First-principles data

fluorinated monoclinic HfO2(-111), with 18.3 F per nm², one impact of a neutral 75 eV Ar atom, incident along the normal, aimed at a point 0.1 Å from the highest atom, which is F, on a line that passes 0.08 Å from F 1.8 Å above the top and 0.69 Å from Hf at the top, slab at 0 K by PBEsol molecular dynamics (remark: not checked against measurements; one trajectory, not a mean) -> number of the slab's bonds left broken (between the atoms that remain, after relaxing) 18, number of new bonds in the slab (between the atoms that remain, after relaxing) 11
Si(100)-(2×1):Cl with one Cl per dimer Si atom, one impact of a neutral 25 eV H atom, at normal incidence onto a 0 K slab, aimed 0.1 Å from the highest Si, flight line 0.75 Å from Cl (height 1.9 Å above the top) and 0.10 Å from Si (at the top) by r2SCAN molecular dynamics (remark: not checked against measurements; the slab is thin for this impact; one trajectory, not a mean) -> number of the slab's bonds left broken 0.00